Calculations on O4ScTa (space group Cmmm) with MACE-MPA-0 (machine-learned potential) yield a cell volume per atom of 12.2 A^3/atom.